Relaxed structures from a DFT study of these cases:
- Br in place of one Si atom in the top plane of the Si/Ti-terminated TiSi(210) surface; axes b < c < a
- Br in place of one Si atom 0.7 Å below the Si/Ti-terminated TiSi(210) surface; axes b < c < a
- Br in place of one Si atom 3.4 Å below the Si/Ti-terminated TiSi(210) surface; axes b < c < a
- Br in place of one Si atom 5.0 Å below the Si/Ti-terminated TiSi(210) surface; axes b < c < a

They can include metastable forms, forms that only their symmetry keeps from distorting, and reference structures, such as a clean host or a free molecule. Many lattices were held, and may come from another functional. Learned potentials proposed many of the starting structures, and made any amorphous part.

A slab (1 Br, 39 Si and 40 Ti atoms), relaxed in rev-vdW-DF2 with the first 24 atoms held:
80
Lattice="10.9641 0 0 -4.5495 8.8918 0 0 0 24" pbc="T T F"
Si 2.249 3.132 5.5
Si 7.063 4.437 5.5
Si -0.026 7.578 5.5
Si 4.788 8.883 5.5
Ti 0.701 1.08 5.642
Ti 4.493 4.382 5.642
Ti -1.574 5.526 5.642
Ti 2.218 8.828 5.642
Ti 3.853 1.25 6.136
Ti 8.75 2.393 6.136
Ti 1.578 5.696 6.136
Ti 6.475 6.839 6.136
Si 6.18 2.338 6.278
Si 0.03 3.644 6.278
Si 3.905 6.785 6.278
Si -2.245 8.089 6.278
Si -0.157 1.901 7.926
Si 4.657 3.206 7.926
Si -2.432 6.347 7.926
Si 2.382 7.652 7.926
Ti 2.087 3.151 8.068
Ti 6.984 4.295 8.068
Ti -0.188 7.597 8.068
Ti 4.709 8.741 8.068
Ti 1.444 0.03 8.579
Ti 6.35 1.151 8.575
Ti -0.834 4.475 8.577
Ti 4.075 5.599 8.565
Si 3.772 1.111 8.705
Si 8.591 2.406 8.701
Si 1.493 5.559 8.694
Si 6.317 6.854 8.697
Si 8.408 0.675 10.37
Si 2.262 1.978 10.373
Si 6.134 5.122 10.356
Si -0.016 6.424 10.366
Ti -0.314 1.918 10.497
Ti 4.591 3.065 10.492
Ti -2.589 6.367 10.495
Ti 2.305 7.512 10.488
Ti 7.743 3.238 10.981
Ti 1.676 4.389 10.967
Ti 5.477 7.688 10.974
Ti -0.598 8.832 10.993
Si 6.194 1.19 11.142
Si -0.889 4.323 11.143
Si 3.92 5.644 11.128
Si -3.16 8.771 11.15
Si 3.735 3.887 12.728
Si -0.14 0.77 12.766
Si -2.415 5.214 12.758
Si 1.474 8.321 12.756
Ti 5.968 5.173 12.939
Ti 8.231 0.715 12.968
Ti 2.205 1.811 12.978
Ti -0.082 6.263 12.953
Ti 5.337 2.027 13.402
Ti -0.75 3.146 13.443
Ti 3.064 6.434 13.431
Si 1.529 4.335 13.537
Ti -2.998 7.613 13.453
Si 5.36 7.6 13.541
Si 7.628 3.151 13.552
Si -0.704 8.812 13.587
Ti 3.57 3.979 15.205
Ti -0.201 0.628 15.275
Si 6.124 3.885 15.332
Ti -2.506 5.066 15.264
Ti 1.33 8.286 15.275
Si -0.979 7.126 15.386
Si 3.914 8.36 15.418
Si 1.34 2.688 15.465
Ti 7.774 1.894 15.718
Ti 0.674 5.249 15.693
Ti 5.618 6.344 15.683
Ti 3.041 0.793 15.777
Si -0.959 3.143 16.094
Si 2.97 6.279 16.101
Si -3.188 7.646 16.121
Br 5.35 0.994 17.232

A slab (1 Br, 39 Si and 40 Ti atoms), relaxed in rev-vdW-DF2 with the first 24 atoms held:
80
Lattice="10.9641 0 0 -4.5495 8.8918 0 0 0 24" pbc="T T F"
Si 2.249 3.132 5.5
Si 7.063 4.437 5.5
Si -0.026 7.578 5.5
Si 4.788 8.883 5.5
Ti 0.701 1.08 5.642
Ti 4.493 4.382 5.642
Ti -1.574 5.526 5.642
Ti 2.218 8.828 5.642
Ti 3.853 1.25 6.136
Ti 8.75 2.393 6.136
Ti 1.578 5.696 6.136
Ti 6.475 6.839 6.136
Si 6.18 2.338 6.278
Si 0.03 3.644 6.278
Si 3.905 6.785 6.278
Si -2.245 8.089 6.278
Si -0.157 1.901 7.926
Si 4.657 3.206 7.926
Si -2.432 6.347 7.926
Si 2.382 7.652 7.926
Ti 2.087 3.151 8.068
Ti 6.984 4.295 8.068
Ti -0.188 7.597 8.068
Ti 4.709 8.741 8.068
Ti 1.444 0.03 8.574
Ti 6.352 1.151 8.573
Ti -0.833 4.475 8.577
Ti 4.076 5.597 8.571
Si 3.771 1.111 8.7
Si 8.591 2.409 8.699
Si 1.496 5.559 8.698
Si 6.317 6.854 8.696
Si 8.411 0.682 10.368
Si 2.264 1.979 10.37
Si 6.135 5.124 10.363
Si -0.011 6.428 10.365
Ti -0.313 1.93 10.493
Ti 4.589 3.065 10.491
Ti -2.593 6.364 10.497
Ti 2.312 7.515 10.496
Ti 7.748 3.247 10.977
Ti 1.678 4.385 10.974
Ti 5.472 7.686 10.969
Ti -0.589 8.838 10.985
Si 6.2 1.196 11.141
Si -0.89 4.333 11.147
Si 3.923 5.637 11.136
Si -3.159 8.772 11.14
Si 3.751 3.877 12.749
Si -0.142 0.773 12.751
Si -2.387 5.25 12.794
Si 1.473 8.335 12.773
Ti -0.04 6.255 12.922
Ti 8.236 0.732 12.964
Ti 2.207 1.803 12.968
Ti 5.969 5.161 12.951
Ti 5.34 1.999 13.428
Ti -0.729 3.16 13.435
Ti 3.055 6.438 13.425
Ti -3.03 7.619 13.434
Si 7.648 3.179 13.547
Si 5.344 7.607 13.533
Si 1.554 4.326 13.554
Si -0.727 8.724 13.57
Ti -0.24 0.674 15.259
Ti 3.629 3.891 15.257
Ti -2.472 5.165 15.303
Ti 1.305 8.331 15.302
Si 6.222 3.921 15.44
Si 3.888 8.363 15.419
Si 1.35 2.713 15.466
Ti 2.961 0.703 15.696
Ti 7.897 1.915 15.685
Ti 0.68 5.318 15.673
Ti 5.564 6.344 15.67
Si -3.32 7.652 16.019
Si 5.253 1.844 16.079
Si -0.903 3.225 16.109
Si 3.011 6.246 16.071
Br -0.381 7.293 17.023

A slab (1 Br, 39 Si and 40 Ti atoms), relaxed in rev-vdW-DF2 with the first 24 atoms held:
80
Lattice="10.9641 0 0 -4.5495 8.8918 0 0 0 24" pbc="T T F"
Si 2.249 3.132 5.5
Si 7.063 4.437 5.5
Si -0.026 7.578 5.5
Si 4.788 8.883 5.5
Ti 0.701 1.08 5.642
Ti 4.493 4.382 5.642
Ti -1.574 5.526 5.642
Ti 2.218 8.828 5.642
Ti 3.853 1.25 6.136
Ti 8.75 2.393 6.136
Ti 1.578 5.696 6.136
Ti 6.475 6.839 6.136
Si 6.18 2.338 6.278
Si 0.03 3.644 6.278
Si 3.905 6.785 6.278
Si -2.245 8.089 6.278
Si -0.157 1.901 7.926
Si 4.657 3.206 7.926
Si -2.432 6.347 7.926
Si 2.382 7.652 7.926
Ti 2.087 3.151 8.068
Ti 6.984 4.295 8.068
Ti -0.188 7.597 8.068
Ti 4.709 8.741 8.068
Ti 1.443 0.025 8.593
Ti 6.348 1.149 8.576
Ti -0.827 4.474 8.574
Ti 4.078 5.599 8.58
Si 3.769 1.112 8.702
Si 8.59 2.405 8.688
Si 1.493 5.563 8.696
Si 6.315 6.853 8.706
Si 8.394 0.677 10.364
Si 2.257 1.99 10.367
Si 6.139 5.116 10.378
Si -0.028 6.415 10.384
Ti -0.312 1.907 10.465
Ti 4.575 3.075 10.498
Ti -2.591 6.371 10.476
Ti 2.29 7.517 10.504
Ti 7.746 3.202 10.951
Ti 1.679 4.404 10.969
Ti 5.465 7.706 10.983
Ti -0.6 8.856 10.991
Si 6.183 1.202 11.147
Si -0.898 4.283 11.137
Si 3.921 5.658 11.15
Si -3.176 8.804 11.167
Si -0.21 0.844 12.75
Si 3.731 3.901 12.76
Si 1.456 8.347 12.774
Br -2.559 5.829 12.937
Ti 8.204 0.703 12.965
Ti 2.159 1.874 12.966
Ti 5.936 5.181 12.989
Ti -0.074 6.311 12.986
Ti 3.055 6.471 13.45
Ti 5.341 2.039 13.454
Si 7.645 3.141 13.524
Ti -0.738 3.177 13.452
Si 1.53 4.381 13.545
Si 5.337 7.647 13.568
Ti -3.062 7.982 13.628
Si -0.712 8.869 13.597
Ti -0.239 0.716 15.29
Ti 3.608 3.965 15.269
Ti -2.48 5.119 15.298
Ti 1.323 8.414 15.3
Si 6.198 3.966 15.439
Si 1.308 2.794 15.464
Si 3.899 8.408 15.463
Si -0.958 7.279 15.59
Ti 7.863 1.959 15.704
Ti 0.635 5.333 15.663
Ti 5.583 6.406 15.724
Ti 2.941 0.905 15.755
Si 5.249 1.89 16.128
Si -0.935 3.248 16.125
Si 2.957 6.318 16.117
Si -3.23 7.714 16.225

A slab (1 Br, 39 Si and 40 Ti atoms), relaxed in rev-vdW-DF2 with the first 24 atoms held:
80
Lattice="10.9641 0 0 -4.5495 8.8918 0 0 0 24" pbc="T T F"
Si 2.249 3.132 5.5
Si 7.063 4.437 5.5
Si -0.026 7.578 5.5
Si 4.788 8.883 5.5
Ti 0.701 1.08 5.642
Ti 4.493 4.382 5.642
Ti -1.574 5.526 5.642
Ti 2.218 8.828 5.642
Ti 3.853 1.25 6.136
Ti 8.75 2.393 6.136
Ti 1.578 5.696 6.136
Ti 6.475 6.839 6.136
Si 6.18 2.338 6.278
Si 0.03 3.644 6.278
Si 3.905 6.785 6.278
Si -2.245 8.089 6.278
Si -0.157 1.901 7.926
Si 4.657 3.206 7.926
Si -2.432 6.347 7.926
Si 2.382 7.652 7.926
Ti 2.087 3.151 8.068
Ti 6.984 4.295 8.068
Ti -0.188 7.597 8.068
Ti 4.709 8.741 8.068
Ti 1.441 0.018 8.59
Ti 6.347 1.171 8.594
Ti -0.847 4.465 8.582
Ti 4.072 5.597 8.566
Si 3.768 1.113 8.7
Si 8.594 2.397 8.704
Si 1.448 5.556 8.665
Si 6.316 6.827 8.716
Si 8.415 0.668 10.379
Si 2.275 1.972 10.38
Si 6.21 5.064 10.407
Si -0.047 6.409 10.37
Ti 2.114 7.672 10.407
Ti -0.298 1.894 10.505
Ti 4.611 3.04 10.512
Ti -2.576 6.344 10.507
Ti 7.816 3.206 11.003
Ti 1.672 4.367 10.975
Br 3.613 5.997 11.047
Ti 5.52 7.68 10.989
Ti -0.578 8.851 10.995
Si 6.211 1.234 11.198
Si -0.862 4.3 11.159
Si -3.133 8.753 11.157
Si -0.116 0.731 12.774
Si 3.835 3.781 12.831
Si -2.378 5.182 12.783
Si 1.489 8.306 12.782
Ti 8.273 0.679 12.991
Ti 2.218 1.772 12.99
Ti 6.037 5.097 13.026
Ti -0.052 6.228 12.981
Ti 5.397 1.924 13.534
Ti -0.69 3.122 13.456
Ti 3.071 6.413 13.506
Ti -2.98 7.568 13.454
Si 7.683 3.114 13.582
Si 1.602 4.297 13.557
Si 5.396 7.547 13.571
Si -0.707 8.749 13.575
Ti -0.167 0.593 15.283
Ti 3.644 3.859 15.324
Ti -2.434 5.042 15.293
Ti 1.37 8.313 15.294
Si 1.357 2.68 15.478
Si 6.236 3.868 15.494
Si -0.917 7.13 15.469
Si 3.957 8.318 15.475
Ti 2.992 0.783 15.727
Ti 7.923 1.861 15.722
Ti 0.723 5.228 15.701
Ti 5.648 6.306 15.721
Si -0.881 3.148 16.126
Si -3.159 7.595 16.128
Si 5.296 1.779 16.181
Si 3.021 6.23 16.156
